crystal, case, functional, remark, quadrupole coupling C_Q of ¹⁷O [MHz]
amorphous InGaZnO4 of low density (4.75 g/cm³), "O atom (bonded to 2 Ga and 1 Zn at 1.83 to 2.15 Å), defect-free, quenched sample 8", LAK on r2SCAN geometries, "such values missed their lab check; a learned potential made the glass; the sign means little, as η is near 1", -3.25